compound, symmetry, case, theory, remark, result, measured
Ru4Ir4Ni, I4/mmm, -, DFT-PBEsol, -, bulk modulus 347 GPa, -
YTiPd6, Pmm2, -, SevenNet-l3i5 (machine-learned potential), -, volume 16.7 Å³/atom, -
orthorhombic intermetallic Ba2CdBi2, "Cmc2_1, No. 36", -, r2SCAN+rVV10, -, formation energy -0.95 eV/atom, -
tetragonal magnesium zirconium oxide (Mg2ZrO4), "I4_1/amd, No. 141", "Ga incorporated on the Mg sublattice, 1-in-8 replacement", PET-OMat-S (machine-learned potential), -, substitution energy 2.84 eV, -
tetragonal HfSn2GeO8, "P-4m2, No. 115", "N incorporated on the O sublattice (next to 1 Hf and 2 Sn), 1-in-16 replacement", DFT (LDA), -, net spin moment of the cell 0.993 μB; largest spin moment on one atom 0.291 μB, -
MoP2, Cmc21, "In substituting for Mo, 12.5% In", r2SCAN+D3(BJ), -, density of states within about 0.4 eV of the Fermi level 0.238 states/eV per atom, -
hexagonal scandium iron germanide (ScFe6Ge6), "P6/mmm, No. 191", "(10-11) face, 7.5 Å thin film", DFT-PBEsol, not the ground state, density of states within about 0.2 eV of the Fermi level 0.873 states/eV per atom; spin polarisation near the Fermi level -23.58 %; largest spin moment on one atom 1.895 μB, -
InS, Pnnm, "Ir substituting for S, 1 in 16", DFT-r2SCAN, -, substitution energy 3.52 eV, -
rhombohedral CdInSbS, "R3m, No. 160", "(11-20) face, 8.8 Å thin film", DFT-HSE06, doubtful: it includes the strain energy of another functional's geometry, surface energy 0.29 J/m2, -
MnIn2S2Se2, Cm, "Bi substituting for Mn, 1 in 4", DFT-PBEsol, -, density of states within about 0.4 eV of the Fermi level 0.224 states/eV per atom; spin polarisation near the Fermi level -6.74 %; net spin moment of the cell 4.859 μB; largest spin moment on one atom 3.936 μB, -
monoclinic tantalum tungsten molybdenum sulfide (TaWMo2S8), "Pm, No. 6", "neutral Mo vacancy (site 1 of 2), vs. pure elements, 24 atoms/cell", rVV10, -, formation energy 5.65 eV, -
Mo3Zn, Pm-3n, "neutral H interstitial, 32-atom cell", DFT-HSE06, -, density of states within about 0.4 eV of the Fermi level 0.446 states/eV per atom, -
hexagonal tantalum indium boride (Ta3InB2), "P6_3/mmc, No. 194", "neutral In vacancy, 36-atom host supercell", r2SCAN+rVV10, -, density of states within about 0.4 eV of the Fermi level 0.387 states/eV per atom, -
trigonal ordered In0.25Al0.75As0.75Sb0.25, "P3m1, No. 156", "(11-20) face, 6.2 Å thin film", PET-OMat-S (machine-learned potential), -, surface energy 0.51 J/m2, -
tetragonal Rb3O4F, "I4/mmm, No. 139", "(100) face, 6.1 Å thin film", DFT-r2SCAN, -, surface energy 0.35 J/m2, -
Au8Al, C2/m, "(100) surface, 17.6 Å film", DFT-HSE06, -, density of states within about 0.2 eV of the Fermi level 0.236 states/eV per atom, -
CrN, I4/mmm, -, r2SCAN+rVV10, -, largest spin moment on one atom 2.429 μB, "CrN (phase not stated): ordered moment = 2.36 μB (for Cr, 4.2 K, low-temperature distorted phase, neutron diffraction)"
Au5Ag6Ga, -, "(001) film, about 12 Å thick ({110} on the underlying tetragonal axes), with In for the outermost Ag", WC, doubtful, density of states within about 0.2 eV of the Fermi level 0.351 states/eV per atom, -
rhombohedral SnGe3Si10, "R3m, No. 160", "In incorporated on the Ge sublattice (site 2 of 3), 1-in-9 replacement", DFT-r2SCAN, -, substitution energy 0.81 eV, -
tetragonal ordered Na0.5Li0.5S, "I-4m2, No. 119", -, optB88-vdW, -, energy of mixing from LiS and NaS in the I4/mmm structure 46.78 meV/atom, -
TiSnPtS6, R3, "sheet, 1 layer", r2SCAN+D3(BJ), -, mean distance to the nearest neighbour 2.411 Å; height between the outermost atoms 2.777 Å; lattice constant a 6.115 Å, -
AuAg12Sn6, R-3, -, BEEF-vdW, -, density of states within about 0.4 eV of the Fermi level 0.313 states/eV per atom, -
rhombohedral barium lanthanum yttrium telluride (Ba4La3YTe8), "R-3m, No. 166", -, DFT-r2SCAN, -, lattice constant a 9.380 Å; lattice constant c 23.70 Å, -
rhombohedral intermetallic Zr6RuIn, "R-3, No. 148", "neutral In vacancy, 32-atom host supercell", optB88-vdW, -, density of states within about 0.4 eV of the Fermi level 1.051 states/eV per atom, -